Relaxed structures from a DFT study of Sn on Ga's site next to a vacancy of As in GaAs (F-43m)

They can include metastable forms and reference structures, such as a clean host or a free molecule. Learned potentials proposed many of the starting structures, and made any amorphous part.

A periodic cell (As127Ga127Sn), relaxed in DD-r2SCAN (8.6% exact exchange):
255
Lattice="-11.3151 11.3151 11.3151 11.3151 -11.3151 11.3151 11.3151 11.3151 -11.3151" pbc="T T T"
As 9.902 9.902 -7.083
Ga 11.325 5.688 -5.67
Ga 8.482 8.495 -5.667
Ga 8.486 14.109 -5.676
Ga 5.656 16.957 -5.658
As 12.745 4.282 -4.263
As 9.903 7.089 -4.251
As 7.06 9.902 -4.254
As 7.042 15.49 -4.273
As 7.074 4.27 -4.241
As 9.905 12.714 -4.248
Ga 5.645 2.868 -2.835
Ga 11.359 2.898 -2.814
Ga 8.489 5.686 -2.825
Ga 14.16 5.684 -2.837
Ga 5.647 8.495 -2.832
Ga 11.328 8.499 -2.841
Ga 8.481 11.309 -2.833
Ga 5.639 14.109 -2.829
Ga 2.833 16.967 -2.824
As 1.419 1.419 -1.412
As 18.378 1.418 -1.416
As 7.06 1.472 -1.361
As 12.781 1.5 -1.421
As 4.236 4.263 -1.405
As 9.904 4.279 -1.41
As 15.575 4.274 -1.419
As 7.064 7.089 -1.411
As 12.739 7.09 -1.418
As 4.231 9.902 -1.412
As 9.9 9.9 -1.414
As 7.066 12.714 -1.409
As 4.243 15.543 -1.415
As 1.419 18.382 -1.409
Ga 0.002 0.001 -0.002
Ga 2.844 2.82 0.005
Ga 19.798 2.829 -0.002
Ga 8.501 2.898 0.045
Ga 14.17 2.881 0.018
Ga 0.004 5.65 0.002
Ga 5.645 5.688 0.011
Ga 11.32 5.689 0.006
Ga 2.815 8.494 0.006
Ga 8.473 8.499 0.014
Ga -0.002 11.316 0.003
Ga 5.647 11.31 0.01
Ga 2.825 14.136 0.004
Ga 8.492 14.132 -0.007
Ga 0.001 16.966 0.005
Ga 5.668 16.956 -0.006
As 4.278 1.397 1.401
As 15.556 1.424 1.408
As 21.215 1.413 1.41
As 1.423 4.239 1.421
As 7.051 4.283 1.431
As 12.736 4.279 1.421
As -1.41 7.067 1.419
As 4.223 7.087 1.43
As 9.896 7.09 1.424
As 1.405 9.905 1.426
As 7.042 9.896 1.443
As -1.413 12.734 1.419
As 4.233 12.721 1.428
As 9.897 12.716 1.419
As 7.076 15.543 1.409
As 1.42 15.554 1.424
As 9.893 1.5 1.467
Ga 2.854 -0.004 2.819
Ga 8.479 -0.014 2.767
Ga 14.105 0.016 2.791
Ga 19.796 -0.01 2.812
Ga 0.004 2.821 2.826
Ga 5.658 2.829 2.832
Ga 16.972 2.828 2.826
Ga -2.824 5.652 2.834
Ga 2.82 5.666 2.848
Ga 8.478 5.684 2.845
Ga 14.151 5.679 2.836
Ga -0.003 8.482 2.84
Ga 11.316 8.496 2.84
Ga -2.818 11.314 2.836
Ga 8.477 11.311 2.837
Ga 0.005 14.135 2.845
Ga 5.659 14.138 2.828
Ga 2.848 16.981 2.821
Ga 0.005 19.809 2.816
Ga 11.333 2.881 2.855
Ga 5.609 8.496 2.878
Ga 2.818 11.311 2.854
As 18.38 -4.233 4.235
As 4.32 -1.427 4.168
As 9.901 -1.411 4.211
As 15.528 -1.408 4.214
As 1.427 1.406 4.233
As 7.08 1.4 4.219
As 12.722 1.424 4.242
As 18.38 1.396 4.226
As -1.416 4.228 4.244
As 4.238 4.243 4.247
As 15.553 4.243 4.239
As -1.406 15.578 4.237
As 4.246 15.558 4.239
As 1.429 18.402 4.223
As 9.895 4.274 4.26
As -4.244 7.067 4.251
As 1.398 7.075 4.273
As 7.054 7.086 4.263
As 12.732 7.084 4.254
As -1.413 9.899 4.257
As 4.167 9.888 4.32
As 9.896 9.903 4.255
As -4.231 12.735 4.251
As 1.4 12.712 4.279
As 7.061 12.722 4.25
Ga 2.877 -2.819 5.61
Ga 8.499 -2.823 5.636
Ga 14.132 -2.826 5.642
Ga 0.009 -0.006 5.648
Ga 5.666 -0.002 5.637
Ga 11.302 -0.002 5.641
Ga 16.953 -0.008 5.639
Ga 8.482 2.826 5.643
Ga -2.836 14.183 5.646
Ga 16.966 -5.642 5.652
Ga 2.828 2.823 5.659
Ga 14.141 2.828 5.657
Ga -0.006 5.641 5.668
Ga 5.636 5.666 5.669
Ga 11.314 5.676 5.675
Ga -2.803 8.457 5.66
Ga 8.477 8.495 5.674
Ga -5.644 11.328 5.672
Ga 0.019 11.258 5.713
Ga 5.636 11.313 5.666
Ga 11.315 11.308 5.673
Ga 2.832 14.144 5.659
Ga 8.483 14.145 5.652
Ga 2.701 8.503 5.79
As 1.443 -1.419 7.043
As 12.727 -7.069 7.069
As 4.263 -4.229 7.055
As 9.897 -4.246 7.062
As 15.549 -4.233 7.066
As 7.082 -1.411 7.057
As 12.715 -1.418 7.061
As 4.25 1.407 7.062
As 9.899 1.418 7.064
As 15.541 1.396 7.066
As 1.408 4.228 7.077
As 7.064 4.242 7.066
As 12.729 4.246 7.073
As -1.446 7.022 7.084
As -7.065 7.067 7.072
As 4.214 7.077 7.093
As 9.896 7.082 7.086
As -4.212 9.876 7.103
As 7.057 9.904 7.083
As -7.065 12.735 7.085
As 4.218 12.715 7.08
As -1.361 12.787 7.061
As 7.065 15.557 7.064
As 1.191 9.818 7.305
Ga -2.986 11.566 8.33
Ga -2.878 5.584 8.437
Ga 11.315 -8.485 8.486
Ga 8.485 -5.66 8.479
Ga 14.135 -5.648 8.481
Ga 5.673 -2.82 8.478
Ga 11.307 -2.831 8.48
Ga 2.836 -0.004 8.478
Ga 8.487 0.004 8.48
Ga 14.126 -0.01 8.482
Ga -0.008 2.817 8.493
Ga 5.651 2.83 8.483
Ga 11.312 2.829 8.484
Ga 2.797 5.663 8.495
Ga 8.479 5.655 8.485
Ga -5.655 8.457 8.513
Ga 5.635 8.492 8.5
Ga 11.316 8.487 8.5
Ga -8.48 11.314 8.498
Ga 2.766 11.301 8.48
Ga 8.479 11.319 8.488
Ga 5.643 14.141 8.483
Ga -0.462 8.385 8.905
As 9.899 -7.072 9.899
As 7.085 -4.233 9.897
As 12.723 -4.24 9.902
As 4.254 -1.413 9.897
As 9.902 -1.41 9.898
As 1.418 1.401 9.898
As 7.073 1.417 9.899
As 12.724 1.413 9.9
As -1.417 4.235 9.899
As 4.229 4.241 9.9
As 9.899 4.243 9.9
As -4.231 7.022 9.87
As 1.373 7.055 9.93
As 7.061 7.069 9.898
As -7.058 9.899 9.903
As 4.21 9.904 9.902
As 9.897 9.905 9.903
Ga -2.411 8.385 10.854
Sn -0.351 11.189 10.965
Ga 5.674 -5.64 11.315
Ga 2.839 -2.819 11.317
Ga 8.5 -2.828 11.317
Ga 0.004 -0.004 11.32
Ga 5.672 -0.007 11.316
Ga 2.843 2.802 11.316
Ga 8.485 2.83 11.316
Ga 5.644 5.656 11.312
Ga -8.476 8.482 11.313
Ga 2.795 8.482 11.32
Ga 8.479 8.484 11.308
Ga -5.603 11.258 11.335
Ga 5.64 11.313 11.303
Ga 0.039 5.596 11.355
As -4.011 9.818 12.507
As 7.073 -7.069 12.73
As 4.253 -4.231 12.733
As 1.424 -1.413 12.739
As 7.086 -1.416 12.735
As 4.26 1.4 12.736
As 7.068 4.246 12.728
As -7.043 7.075 12.713
As -1.385 7.055 12.689
As 4.228 7.07 12.725
As 9.901 7.075 12.723
As -9.89 9.905 12.721
As 1.361 9.93 12.677
As 7.06 9.897 12.716
As 1.438 4.187 12.754
Ga -5.526 8.503 14.017
Ga 5.67 -2.827 14.149
Ga 5.66 2.83 14.146
Ga 2.827 5.648 14.143
Ga -2.821 5.663 14.112
Ga 8.48 5.668 14.136
Ga 0.004 8.482 14.111
Ga 5.641 8.489 14.133
Ga 2.841 -0.002 14.157
Ga 0 2.802 14.159
As -1.415 4.241 15.545
As -4.223 7.077 15.53
As 1.409 7.07 15.544
As 4.262 -1.417 15.578
As 1.42 1.4 15.575
As 4.247 4.242 15.563
Ga 2.833 -2.827 16.986
Ga 2.831 2.83 16.976
Ga -5.647 5.666 16.952
Ga -0.004 5.656 16.96
As 1.419 -1.416 18.402
As -1.417 1.417 18.388
